Calculated properties

the reaction SiCl* + H* → HCl* + Si* on Rh(211) / r2SCAN+rVV10//rev-vdW-DF2 (remark: the same calculation in rev-vdW-DF2 missed its lab check; a lower path, on which other bonds change too, may exist; the path's real top is probably higher; probably too high; only an estimate, as no saddle converged; the slab's lower magnetic state isn't used; a reactant or product has no intact minimum) / activation barrier from the separately adsorbed reactants 3.26 eV
the reaction Ir(CH2CHCH2)2* + H* → Ir(CH2CHCH2)* + CH3CHCH2* on Ir(100) / optB88-vdW//rev-vdW-DF2 (remark: the same calculation in rev-vdW-DF2 missed its lab check; only an estimate, as no saddle converged) / activation barrier from the separately adsorbed reactants 1.43 eV
elementary step CH3OH* + O* ⟶ CH3O* + OH* on O-precovered Mo(110) at 10.7 O per nm², supercell area of 1.12 nm² / r2SCAN+rVV10//rev-vdW-DF2 (remark: the same calculation in rev-vdW-DF2 missed its lab check on clean surfaces' barriers; the layer has a lower arrangement that the search missed; the layer rearranges into a higher form than its reference, and a lower one may exist) / activation barrier from the separately adsorbed reactants 0.66 eV / energy of the transition state less that on the clean surface, both relative to the gas 0.77 eV
elementary step RuCl4* + Al* ⟶ RuCl3* + AlCl* on Al-precovered Ru(0001) at 13.8 Al per nm², supercell area of 1.02 nm² / r2SCAN+rVV10//rev-vdW-DF2 (remark: the same calculation in rev-vdW-DF2 missed its lab check on clean surfaces' barriers; the surface itself rearranges; the barrier may be too low, as DFT didn't follow the whole path) / activation barrier from the separately adsorbed reactants 1.03 eV / energy of the transition state less that on the clean surface, both relative to the gas 1.18 eV